trigonal HfMoN (P3m1), C_N defect, sublattice concentration 1/9 by SCAN+rVV10 (remark: doubtful: it includes the strain energy of another functional's geometry) → energy of substitution 0.96 eV
orthorhombic MgY3Ir3Zn2 (Amm2), (010) face, film 18.3 angstroms in thickness by r²SCAN+SOC → calculated E_gap 0.00 eV
monoclinic BaLaAlS4 (P21/m), Gd_La defect, sublattice concentration 1/4 by DFT (PBEsol) → net spin magnetization integrated over the cell 7 μ_B, largest single-site spin moment (m_max) 6.928 μ_B
AgGeSiP3 (Cm) by AM05 → mean density of states in a window of roughly ±0.4 eV centred on EF 0.137 states/eV per atom
tetragonal Ni2Cu (I41/amd), (001) face, film 5.2 angstroms in thickness by DFT (PBEsol) → workfunction 5.00 eV
monoclinic PbGe3STe3 (Cm) by DFT (PBEsol) → average volume per atom 26.1 A^3/atom
orthorhombic Ba5P4 (Cmce) by HSE12s → calculated E_gap 1.53 eV
rhombohedral ZrNb2Fe9 (R-3m), V_Nb[0] defect, 36-atom supercell, referenced to the pure elements by DFT (PBEsol) → defect formation enthalpy ΔHf 3.79 eV
orthorhombic LiVF4 (Cmmm) by hybrid DFT (HSE06) → total magnetic moment per atom 0.33 μB/atom
Y2ScGe2 (P4/mbm), (100) surface, 14.5 Å film by DFT (PBEsol) → workfunction 3.14 eV
monoclinic TaW2MoS8 (Cm), V_S[0] defect (site 4 of 8), 24 atoms per supercell by HSE06+D3(BJ) → mean density of states in a window of roughly ±0.4 eV centred on EF 0.122 states/eV per atom
rutile GeO2, Nb_Ge defect, sublattice concentration 1/8 by hybrid DFT (HSE06) (remark: doubtful: it includes the strain energy of another functional's geometry) → energy of substitution -2.19 eV
trigonal BaMg2FeH8 (P-3m1), (10-10) face, film 7.8 angstroms in thickness by hybrid DFT (HSE06) → calculated smallest direct gap 3.811 eV
hexagonal VNiP (P-62m), v_Ni[0] defect, 27 atoms per supercell by DFT-LDA → mean density of states in a window of roughly ±0.4 eV centred on EF 0.959 states/eV per atom
rhombohedral KBiSe2 (R3m), V_Se[0] defect (site 1 of 2), 28-atom supercell, referenced to the pure elements by hybrid DFT (HSE06) (remark: doubtful: it includes the strain energy of another functional's geometry) → defect formation enthalpy ΔHf 2.31 eV
MnHgSe2 (R-3m), (11-20) surface, 10.0 Å film by hybrid DFT (HSE06) (remark: doubtful: it includes the strain energy of another functional's geometry) → surface energy σ 0.31 J/m2
orthorhombic TaTi3C4 (Cmmm) by HISS → mean density of states in a window of roughly ±0.4 eV centred on EF 0.162 states/eV per atom
trigonal Cs2KI3 (P-3m1), (11-20) face, film 10.5 angstroms in thickness by DFT (PBEsol) → ionization potential 5.27 eV
tetragonal YSc2In3N6 (P4/mmm), Sr_Y defect, sublattice concentration 1/4 by DFT (PBEsol) → calculated widest DOS gap near the Fermi level EF 0.359 eV, calculated ε(lowest unoccupied) − ε(highest occupied) 0.000 eV
cubic TiCu5 (F-43m), substitutional vanadium impurity at the Ti site, sublattice concentration 1/4 by DFT (r2SCAN) (remark: doubtful: the average over energy may be far from the value at the Fermi level itself, and can even change the other way) → mean density of states in a window of roughly ±0.4 eV centred on EF 0.591 states/eV per atom
tetragonal PtPd4 (I4/m), (110) face, film 8.7 angstroms in thickness by HSE12s → workfunction 4.99 eV
CrB-type MnB, (100) face, film 8.7 angstroms in thickness by hybrid DFT (HSE06) (remark: doubtful: it includes the strain energy of another functional's geometry) → surface energy σ 2.63 J/m2
monoclinic Hf2TaSe3Te3 (Cm), Ta_Hf[0] defect (next to 2 Se and 4 Te), 27-atom supercell, referenced to the pure elements by r²SCAN+D3(BJ) → defect formation enthalpy ΔHf 1.95 eV
tetragonal Ti2Pt (I4/mmm), (100) face, film 9.4 angstroms in thickness by rev-vdW-DF2 → mean density of states in a window of roughly ±0.2 eV centred on EF 0.922 states/eV per atom